Formula	Symmetry	Method	Result
ZrTiO4	I-4m2	r²SCAN with independent particles and G0W0's gap	electronic permittivity by independent particles 4.47
Be3Co	I4/mmm, #139	DFT-r2SCAN	net magnetic moment 0.00 μB/atom
GaCaGe	P63/mmc, #194	DFT-PBEsol	formation energy -0.57 eV/atom
BiPdMg	F-43m, #216	DFT-r2SCAN	density 8.36 g/cm³; energy above competing phases -23 meV/atom; cohesive energy 3.20 eV/atom; states at Fermi level 0.37 per eV per atom